| compound | symmetry | system | theory | E$_{ads}$(H) from r2SCAN [eV] | *OH adsorption energy ΔE from r2SCAN [eV] | difference in adsorption energy (H minus OH) at the r2SCAN level [eV] |
|---|---|---|---|---|---|---|
| Ti2SiAs3 | P-4m2 | (001) surface | r²SCAN | -0.45 | 0.02 | -0.47 |